DFT results

[DFT (LDA)] ordered BaSn0.5Ge0.5(010) surface (#38), thickness t = 7.7 Å: electronic density of states near the Fermi level (within about 0.2 eV) = 0.911 states/eV per atom
[DFT (LDA)] Sr2NiO3Cl, (100) film, about 8 Å thick: electronic density of states near the Fermi level (within about 0.2 eV) = 0.370 states/eV per atom, spin polarization near E_F = 13.01 %, largest single-site spin moment (m_max) = 0.705 μB
[DFT (LDA)] Ni2AuIn(100) surface (#119), thickness t = 7.6 Å: electronic density of states near the Fermi level (within about 0.2 eV) = 0.876 states/eV per atom
[DFT (LDA)] Sc2RuBi(110) surface (#123), thickness t = 4.6 Å: electronic density of states near the Fermi level (within about 0.2 eV) = 0.820 states/eV per atom
[DFT-r2SCAN] RuCo2Ni3Al6(100) surface (#10), thickness t = 12.1 Å: electronic density of states near the Fermi level (within about 0.2 eV) = 0.388 states/eV per atom, spin polarization near E_F = 4.39 %, largest single-site spin moment (m_max) = 1.241 μB
[DFT-HSE06] V5MoMn4(101) surface (#123), thickness t = 5.6 Å: electronic density of states near the Fermi level (within about 0.2 eV) = 0.601 states/eV per atom
[SG4] Nb5Pt4Cu (P4/mmm) (remark: doubtful): electronic density of states near the Fermi level (within about 0.2 eV) = 0.722 states/eV per atom
[DFT-HSE06] ScPtNiGa(11-20) surface (#187), thickness t = 8.3 Å: electronic density of states near the Fermi level (within about 0.2 eV) = 0.507 states/eV per atom
[DFT-HSE06] Ta2W9Mo, (10-10) film, about 8 Å thick ({211} on the underlying cubic axes), with Co for the outermost W: electronic density of states near the Fermi level (within about 0.2 eV) = 0.411 states/eV per atom, spin polarization near E_F = -0.67 %, largest single-site spin moment (m_max) = 2.083 μB
[DFT-PBEsol] CaLaPd2As2(11-20) surface (#164), thickness t = 8.6 Å: electronic density of states near the Fermi level (within about 0.2 eV) = 0.733 states/eV per atom
[DFT-PBEsol] Ag5Al(10-10) surface (#189), thickness t = 4.3 Å: electronic density of states near the Fermi level (within about 0.2 eV) = 0.335 states/eV per atom
[r2SCAN+D3(BJ)-ATM] Ti5Se4(101) surface (#87), thickness t = 12.9 Å: electronic density of states near the Fermi level (within about 0.2 eV) = 0.842 states/eV per atom
[DFT-PBEsol] V3CoNi2(101) surface (#123), thickness t = 9.8 Å: electronic density of states near the Fermi level (within about 0.2 eV) = 1.271 states/eV per atom
[MS-PBEl] Rh2Co3 (#166): electronic density of states near the Fermi level (within about 0.2 eV) = 0.913 states/eV per atom, spin polarization near E_F = -55.21 %, largest single-site spin moment (m_max) = 2.102 μB
[DFT-HSE06] Ca3Ag2(101) surface (#127), thickness t = 11.4 Å: electronic density of states near the Fermi level (within about 0.2 eV) = 0.569 states/eV per atom
[DFT-HSE06] CuP4, (010) slab, around 7 angstroms thick, outermost phosphorus swapped out for antimony: electronic density of states near the Fermi level (within about 0.2 eV) = 0.333 states/eV per atom
[r2SCAN+SOC] HfZrBi(110) surface (#107), thickness t = 10.6 Å: electronic density of states near the Fermi level (within about 0.2 eV) = 1.081 states/eV per atom
[DFT-PBEsol] Zr2Co2Cu(100) surface (#127), thickness t = 13.2 Å: electronic density of states near the Fermi level (within about 0.2 eV) = 1.034 states/eV per atom
[DFT-r2SCAN] Ti2Nb2CN3 (P4mm), (110) surface, 4.3 Å film: electronic density of states near the Fermi level (within about 0.2 eV) = 0.598 states/eV per atom
[PBEsol+SOC] PrCu2Ge2 (#139): electronic density of states near the Fermi level (within about 0.2 eV) = 1.938 states/eV per atom, largest single-site spin moment (m_max) = 1.865 μB, largest single-atom μ_orb (magnitude) = 1.636 μB [experiment: ordered moment = 2.53 μB (for Pr)]
[DFT (LDA)] ScPt2Si(110) surface (#63), thickness t = 10.3 Å: electronic density of states near the Fermi level (within about 0.2 eV) = 0.409 states/eV per atom
[BEEF-vdW] Mo2C (#166): electronic density of states near the Fermi level (within about 0.2 eV) = 0.566 states/eV per atom, Fermi velocity averaged over the Fermi surface = 5.272 10⁵ m/s
[r2SCAN+D3(BJ)] VTaCSe2 (P3m1): electronic density of states near the Fermi level (within about 0.2 eV) = 0.220 states/eV per atom
[HSE03] Ru3GaAl2 (#65): electronic density of states near the Fermi level (within about 0.2 eV) = 0.704 states/eV per atom
[DFT-HSE06] BaCa2Mg, (110) slab, ≈12-Å-thick layer, indices in the ordered crystal's lattice basis: electronic density of states near the Fermi level (within about 0.2 eV) = 1.022 states/eV per atom
[SCAN+rVV10] ordered Mg0.5Zn0.5Zr2 (#123): electronic density of states near the Fermi level (within about 0.2 eV) = 0.995 states/eV per atom
[optPBE-vdW] YNiCu(100) surface (#51), thickness t = 10.0 Å (remark: doubtful): electronic density of states near the Fermi level (within about 0.2 eV) = 0.706 states/eV per atom
[r2SCAN+SOC] BaMg5Pt2(010) surface (#71), thickness t = 12.2 Å: electronic density of states near the Fermi level (within about 0.2 eV) = 0.521 states/eV per atom
[rev-vdW-DF2] Rh2Al3(0001) surface (#164), thickness t = 10.2 Å: electronic density of states near the Fermi level (within about 0.2 eV) = 0.529 states/eV per atom
[DFT-r2SCAN] VWMoRu (F-43m), (110) surface, 6.5 Å film: electronic density of states near the Fermi level (within about 0.2 eV) = 0.964 states/eV per atom
[r2SCAN+SOC] LaRu2GeN(100) surface (#63), thickness t = 7.9 Å: electronic density of states near the Fermi level (within about 0.2 eV) = 0.705 states/eV per atom
[DFT-PBEsol] UPS(100) surface (#129), thickness t = 11.1 Å: electronic density of states near the Fermi level (within about 0.2 eV) = 1.766 states/eV per atom, spin polarization near E_F = 81.16 %, largest single-site spin moment (m_max) = 1.821 μB